First-principles data

Within HSE06+D3(BJ)//r²SCAN+rVV10, Sb_1 on clean GaAs(110) (without surface reaction) (remark: the same calculation in r2SCAN+rVV10 missed its lab check) is found to have a −E_ads, relative to the free atom (positive for stable adsorption) of 2.08 eV.